Rb2TlTaSe4 [I-42m] / r2SCAN+rVV10 shifted to the HSE06 gap / refractive index at 589 nm (across c) 2.35 / refractive index at 589 nm (along c) 2.68
Sc3PbB [Pm-3m] / DFT-r2SCAN / calculated band gap 0.00 eV
CeOI2 [R3m] / r2SCAN+rVV10 / electrons per atom (filled shells, Ce 5d) 1.6 / band centre from the valence band top (filled shells, Ce 5d) -3.46 eV / electrons per atom (filled shells, Ce 4f) 1.0 / band centre from the valence band top (filled shells, Ce 4f) -1.87 eV / electrons per atom (filled shells, O 2p) 4.6 / band centre from the valence band top (filled shells, O 2p) -3.63 eV
RbV2IO8 [C2/m] / r2SCAN with spin–orbit coupling / valence spin splitting 0.00 meV / valence spin splitting coefficient α 0.00 eV Å / conduction spin splitting 0.00 meV / conduction spin splitting coefficient α 0.00 eV Å
Fr3PdF5 [P4/mbm] / r2SCAN with spin–orbit coupling / valence spin splitting 0.00 meV / valence spin splitting coefficient α 0.00 eV Å / conduction spin splitting 0.00 meV / conduction spin splitting coefficient α 0.00 eV Å
NiPd3Pt12 [P4/mmm] / DFT-r2SCAN / sizes of spin moments (with spin-orbit coupling, Ni) 1.05 μB / sizes of spin moments (with spin-orbit coupling, Pd) 0.09 μB / net spin moment (with spin-orbit coupling) 2.46 μB per formula unit
Mg2ZrPd [Cmcm] / DFT-r2SCAN / mean Bader charge (Zr) 0.82 e / mean Bader charge (Pd) -3.18 e
Tl(H2)(SeH) [P21/c] / r2SCAN+rVV10 / energy above hull 37 meV/atom / cohesive energy 2.53 eV/atom / density 5.24 g/cm³ / formation energy with spin-orbit coupling -0.089 eV/atom
Mg2ScCr3S8 [R-3m] / DFT-r2SCAN / formation energy -1.43 eV/atom
CsDySnBr6 [P312] / r2SCAN+rVV10 / electron density of states mass 2.0 m_e / effective density of conduction states at 300 K 7.2e+19 per cm³ / distance to the next conduction band 0.21 eV / hole mass 5.4 m_e / hole density of states mass 6.1 m_e / effective density of valence states at 300 K 3.8e+20 per cm³
Zr3TiF15 [C2/c] / r2SCAN+U shifted to the HSE06 gap / onset of direct absorption at 1 per μm 3.56 eV / calculated onset above band gap 0.45 eV / onset of direct absorption at 10 per μm 7.74 eV / direct absorption at 589 nm 0.00 per μm / efficiency of an ideal solar cell 0.5 μm thick by direct absorption 1.0 %
NaLaNb2O7 [I-4m2] / r2SCAN shifted to the HSE06 gap / onset of direct absorption at 1 per μm 4.30 eV / calculated onset above band gap 1.23 eV / onset of direct absorption at 10 per μm 5.09 eV / direct absorption at 589 nm 0.00 per μm / efficiency of an ideal solar cell 0.5 μm thick by direct absorption 0.2 %
MnRu3Al2 [Cmmm] / DFT-r2SCAN / elastic constant (C44) 144 GPa / elastic constant (C55) 143 GPa / elastic constant (C66) 99.9 GPa
NaMnBr3 [R-3] / r2SCAN+U+rVV10 shifted to the HSE06 gap / onset of direct absorption at 1 per μm 5.03 eV / calculated onset above band gap 0.29 eV / onset of direct absorption at 10 per μm 5.56 eV / direct absorption at 589 nm 0.00 per μm / efficiency of an ideal solar cell 0.5 μm thick by direct absorption 0.0 %
Zr5Ge2As2 [Cmce] / DFT-r2SCAN / mean Bader basin volume (Zr) 15.6 Å³ / mean Bader basin volume (Ge) 22.8 Å³ / mean Bader basin volume (As) 26.1 Å³
Sc2Nb3Ge3 [Amm2] / DFT-r2SCAN / states at the Fermi level 0.45 per eV per atom